DFT results

antipolar o-HfO$_2$ (001) film (Pbca, freestanding, 6 cation layers thick), indices for (a, b, c) = (10.0, 5.2, 5.0) Å, 5 H$_2$O(ads) per 52 Å² on each side | LDA on r2SCAN+rVV10 geometries (remark: the same calculation in r2SCAN+rVV10 missed its lab check; the bare film is only metastable) | ΔE per adsorbed H$_2$O with respect to the clean film (negative when adsorption is favored) -1.726 eV
free-standing (010) slab of polar orthorhombic (Pca21) Hf$_{0.5}$Zr$_{0.5}$O$_2$ with 6 cation layers, polar axis: c, cation order: alternating Hf/Zr planes, added O (as peroxide): 2 per face per 27 Å² cell | r2SCAN+rVV10 (remark: not checked against measurements; the bare film is only metastable) | energy change on O$_2$ uptake by the bare film to form peroxide, per oxygen atom added (negative if favored) 0.044 eV | IP − IP_bare (each from the bulk valence band edge and averaged over both faces) 1.06 eV
free-standing (101) slab of polar orthorhombic (Pca21) ZrO$_2$ with 8 cation layers, polar axis [001], H$_2$O-covered surfaces (1 H$_2$O/37 Å² each) | one-shot HSE06 on r2SCAN+rVV10 orbitals and geometries (remark: the same calculation in r2SCAN+rVV10 missed its lab check; includes the effect of the field from its faces' net charge; the bare film is only metastable; it may have no barrier to the lower form; only metastable) | ΔE per adsorbed H$_2$O with respect to the clean film (negative when adsorption is favored) -2.041 eV